Compound & Case & Method & Remark & Result \\
\hline
the reaction Ir(EtCp)(cod)* → Ir(cyclo[C(CHCH3)CHCHCHCH])(cod)* + H* on Si-terminated IrSi(011) (axes b < a < c) & cod: 1,5-cyclooctadiene & RPBE//rev-vdW-DF2 & this method puts whole depositions too far uphill & reaction energy for separately adsorbed reactants and products -0.43 eV \\
amorphous InGaZnO_x (In/Ga/Zn molar ratio 4/2/3) & In atom (bonded to 6 O; 3.80 Å from the defect) at an O vacancy (charge 0; the missing O was bonded to 3 In and 1 Zn; nearest metals In at 1.7 Å, In at 2.1 Å, Zn at 2.4 Å, In at 2.7 Å and Zn at 3.1 Å) & HSE06 on r²SCAN geometries & such values missed their lab check, which had only other elements; a learned potential made the glass; it may ionize in a larger cell & C_Q(¹¹⁵In) -127 MHz \\
reaction Zn(Me-amd)(C2H5)* → Zn(C2H5)* + Me-amd* on Ir(111) & Me-amd: N,N'-dimethylacetamidinate & harmonic transition-state theory on r²SCAN+rVV10//rev-vdW-DF2 & the same calculation in rev-vdW-DF2 missed its lab check on barriers; no saddle was found on the path & decadic logarithm of the forward rate coefficient in s⁻¹ at 200 °C 11.9; decadic logarithm of the forward rate coefficient in s⁻¹ at 300 °C 12.3; decadic logarithm of the forward rate coefficient in s⁻¹ at 400 °C 12.6; 300 °C reverse rate constant per site at unit coverages, log10(k/s⁻¹) 6.1; log10 of the probability of reaction per surface impingement from the gas at 300 °C 0.0 \\
Si vacancy near the interface of HfO2/SiO2 on Si0.75Ge0.25(001) strained to Si & 1.7 Å into the Si0.75Ge0.25 from interface 1, the upper (001) face of Si0.75Ge0.25 against SiO2, at a site bonded to 1 Ge + 3 Si & HSE06 & one site in one model & total spin moment in charge state -1 1 μ_B; shortest distance between Si atoms on opposite sides of the vacancy, charge state -1 3.27 Å; Hirshfeld spin on the main spin-bearing atom, Si, q = -1 0.32 μ_B \\
decomposition of adsorbed Ta(NH2)Cl4 to adsorbed Ta(NH2)Cl3 and adsorbed Cl on the nitrogen-terminated (10-11) face of ε-TaN & - & harmonic transition-state theory on r²SCAN+rVV10//rev-vdW-DF2 & the same calculation in rev-vdW-DF2 missed its lab check on barriers & 300 °C reverse rate constant per site at unit coverages, log10(k/s⁻¹) -0.9 \\
gaseous Ta(NMe2) & name: (dimethylamido)tantalum & B2GP-PLYP-D3(BJ)//ωB97X-D3(BJ) & spin-contaminated & relative electronic energy of the quintet state (triplet = 0) 0.49 eV \\
TiN(111), with a full layer of O in the places of the next N, and H on one O in three & reaction O-H* + RuO4 → O* and (RuO4·H)*, 0.93 nm² cell, gas at 10 Pa & transition-state theory on rev-vdW-DF2//r²SCAN+rVV10 & this method missed its lab check on sticking probabilities; includes a rearrangement of the surface & log10 of the rate constant from the adsorbed state in s⁻¹ at 250 °C 12.6 \\
[VO3Cl]²⁻ dissolved in water & tetrahedral, S = 0 & B3LYP-D4/C-PCM with no outer waters & - & ZPVE 25.7 kJ/mol; coordination number of the V center 4 \\
amorphous InGaZnO4 of low density (5.53 g/cm³) & In atom (bonded to 5 O; 3.98 Å from the defect) at an O vacancy holding two H (charge +2; as one H on metal and a hydroxyl; the missing O was bonded to 1 In and 2 Ga; nearest metals Ga at 1.7 Å, In at 2.2 Å, Ga at 2.5 Å, Zn at 3.0 Å and Ga at 3.5 Å) & HSE06 on r²SCAN geometries & such values missed their lab check, which had only other elements; a learned potential made the glass; the sign means little, as η is near 1 & C_Q(¹¹⁵In) -217 MHz \\
amorphous In-Ga-Zn oxide (In:Ga:Zn = 2:2:1) & O atom (bonded to 1 In and 2 Ga; 3.15 Å from the defect) at interstitial H (charge -1; as a hydroxyl; nearest metals Zn at 2.3 Å, Ga at 2.4 Å, Ga at 2.4 Å, In at 2.8 Å and In at 2.9 Å) & HSE06 on r²SCAN geometries & such values missed their lab check; a learned potential made the glass; it may ionize in a larger cell; metals trap two of the electrons, and in HSE06 such forms are almost never as stable as charge +1 & ¹⁷O quadrupole coupling C_Q (eQV_zz/h) 5.73 MHz \\
CsCl-type RhAl(110) with one Si adatom per surface cell & surface unit cell of area 100 Å² & r2SCAN & - & d_Al-Si (mean, added atom–substrate bonds) 2.80 Å; d_Rh-Si (mean, added atom–substrate bonds) 2.28 Å \\
alpha-quartz silica & C_O-B_Si complex, charge 0, spin 1/2, about C1 symmetry, nucleus: Si with 3 O at 1.62 to 1.63 Å and 1 C at 1.85 Å, 1.85 Å from the atom with the most spin & HSE06 & - & site spin magnetisation (Voronoi-cell integration) 0.032 electrons; integrated s spin density inside the atomic PAW sphere -0.006 electrons; p-orbital spin population in the atom's PAW sphere -0.001 electrons; atomic d spin population ρ_d (PAW sphere) 0.011 electrons \\